Calculated properties

At the DFT-r2SCAN level, AlBa2Ge2 (Ibam) (species: Ge) shows a reaction energy with solid Ge, positive when exothermic of 0.62 eV per Ge atom and a first-step germanium uptake by weight of starting material of 8.1 %.